First-principles data

- 4H-silicon carbide [#186], substitutional chromium impurity at the carbon site, 4H structure, C(k) site, net charge +1, spin 2S = 3, Cr off-site as in an interstitial–vacancy complex, free-carrier scattering omitted, isotropic average: HSE06 (partly with r2SCAN force constants) + T-matrix and Boltzmann transport (remark: the same calculation in r2SCAN missed its lab check on dopants that give free carriers; the defect's scattering is probably a little low; leaves out scattering by the defect's spin or reorientation; rough, as it's largely extrapolated to long waves; from a small supercell, whose images affect the defect strongly) 300 K lattice thermal conductivity at a defect density of 1E21 cm-3 62.7 W/(m·K)